Simulation summary

Formula & Symmetry & Theory & Result \\
\hline
Ca$_{2}$Rh$_{2}$In$_{3}$Sn & Cm & DFT (r2SCAN) & absorption cross section per particle volume (C$_{abs}$/V) for a small sphere immersed in water, 400 to 700 nm 22 μm²/μm³; absorption cross section per particle volume (C$_{abs}$/V) for a small sphere immersed in water, 700 to 1350 nm 6.3 μm²/μm³ \\
Rb3Sc2F9 & R-3c & DFT (r2SCAN) & energy separation between the two highest valence bands 0.00 eV \\
Mn2TeO6 & P42/mnm & r2SCAN+U & magnetization M 0.00 μB/atom \\
BaCa$_{6}$O(AsO$_{4}$)$_{4}$ & R-3m & DFT (r2SCAN) & 2p orbital population per O atom (occupied states) 5.1; barycentre of the filled part of the O 2p band referenced to the valence band edge E$_{v}$ -3.13 eV \\
C20H18F4N2NiO6 & P-1 & r2SCAN+rVV10 & E$_{hull}$ 294 meV atom⁻¹; cohesive energy of the solid 4.96 eV/atom; mass per unit volume 1.71 g cm⁻³ \\
Pa$_{2}$PuO$_{7}$ & R-3m & DFT (r2SCAN) & avg. Bader charge (Pa) 3.01 e; avg. Bader charge (Pu) 2.50 e; avg. Bader charge (O) -1.22 e \\
Cs2Cu3PdF12 & R-3m & hybrid DFT (HSE06) & calculated smallest direct gap 2.99 eV \\
TeSe & Pmmn & r2SCAN+rVV10 & avg. Bader charge (Te) 0.34 e; avg. Bader charge (Se) -0.34 e \\